Calculated properties

## Cs2AlH5 in P4/mmm
PBEsol results
average volume per atom: 18.9 Å^3/atom

## In4AlN5 in R3m
BLYP+D3 results
average volume per atom: 15.2 Å^3/atom

## Ta₂WCN₂ in Cm
PBEsol results
frequency of the lowest Γ-point optical mode (negative values denote imaginary frequencies): 175.1 cm⁻¹

## ZrS₂ in Cmc2₁
SCAN+rVV10 results
average volume per atom: 23.3 Å^3/atom

## Nb3Cu2 in I4/mmm
r2SCAN results
remark: without LO-TO splitting
top zone-centre optical mode: 251 cm⁻¹

## MgBi₄O₈ in P-1, +2% biaxial (001) strain at constant perpendicular cell length
PET-OMAD-S+D3(BJ) (machine-learned potential) results
frequency of the lowest Γ-point optical mode (negative values denote imaginary frequencies): 51.73 cm⁻¹

## LiCuSc₂Se₄ in I-42m, under +1.8% shear between [100] and [001]
rev-vdW-DF2 results
E(ε) − E(0): 0.302 meV atom⁻¹
shearing stress (τ): 0.215 GPa

## Zr₄AlC₂As in P-6m2
HSE03 results
density of states within about 0.2 eV of the Fermi energy: 0.405 states/eV per atom

## Mg3Y2O6 in R3m
MACE-MPA-0+D3(BJ) (machine-learned potential) results
frequency of the lowest Γ-point optical mode (negative values denote imaginary frequencies): 63.23 cm⁻¹

## WB₄ in P6₃/mmc
HISS+SOC results
average volume per atom: 8.1 Å^3/atom

## BaPt₃Ga₂ in P6/mmm
LAK results
remark: doubtful: it includes the strain energy of another functional's geometry
formation energy per atom: -0.89 eV atom⁻¹

## Cd2SeTe in P-4m2
r2SCAN results
Γ-point frequency of the computational cell's topmost phonon branch: 171.4 cm⁻¹

## Pd4Mo in R-3m
MACE-MPA-0 (machine-learned potential) results
formation energy per atom: 0.04 eV atom⁻¹

## La₂Cu₂GeSn in P-6m2
r2SCAN results
average volume per atom: 23.6 Å^3/atom

## MgSn5Te6 in C2/m
HSE06 results
calculated energy band gap: 0.34 eV

## Mg5OSe4 in I-4m2
HSE06 results
mass per unit volume: 3.410 g/cm^3
avg. NN distance rNN: 2.417 Å
cell length a: 4.098 Å
cell length c: 26.29 Å
first-shell ⟨d⟩ at the Mg site: 2.441 Å